Calculated properties

cubic ZrPbO3, Pmmm prior to relaxation; MACE-MPA-0 (machine-learned potential); total energy with respect to the I4/m structure 28.68 meV/atom
cubic perovskite TiPbO3, starting from the Pm-3m structure; DFT (LDA); total energy with respect to the I4/m structure 6.70 meV/atom
hexagonal SnS2 (space group P63/mmc); MACE-MPA-0 (machine-learned potential) (remark: doubtful: it includes the strain energy of another functional's geometry); total energy with respect to the I4/m structure 186.8 meV/atom
monoclinic NbCl5 (space group P21/c); r2SCAN+D3(BJ)-ATM; total energy with respect to the I4/m structure -52.35 meV/atom
hexagonal NiO2 (space group P63/mmc); DFT (LDA); total energy with respect to the I4/m structure -10.83 meV/atom